{"compound": "Ag2ZnSnS4", "space_group": "Pc", "system": "+1.5% biaxial (001) strain at constant perpendicular cell length", "method": "r²SCAN", "energy relative to the unstrained cell [meV/atom]": 4.253, "mean in-plane stress, positive in tension [GPa]": 1.909}
{"compound": "SrZn2F6", "space_group": "P-31m", "method": "SOGGA", "formation energy [eV/atom]": -2.80}
{"compound": "Nb4CP2N", "space_group": "P-3m1", "method": "rev-vdW-DF2", "calculated band gap [eV]": 0.00}
{"compound": "MgTaRh2", "space_group": "P4/mmm", "method": "PET-OMat-S (machine-learned potential)", "bulk modulus [GPa]": 126}
{"compound": "ilmenite ZnSnO3", "method": "GAM", "volume [Å³/atom]": 12.2}
{"compound": "LiTaIrIn", "space_group": "F-43m", "method": "PBEsol", "bulk modulus [GPa]": 179}
{"compound": "HfAgInSn", "space_group": "Pmmm", "method": "PET-OMAD-S (machine-learned potential)", "shear modulus (Hill average) [GPa]": 35.55, "Young's modulus (Hill average) [GPa]": 94.62, "Poisson's ratio (Hill average)": 0.331, "longitudinal speed of sound in a polycrystal [km/s]": 3.626, "transverse speed of sound in a polycrystal [km/s]": 1.824, "elastic Debye temperature [K]": 223.6}
{"compound": "Cs2AuH", "space_group": "R-3m", "method": "HSE06", "calculated smallest direct gap [eV]": 2.708}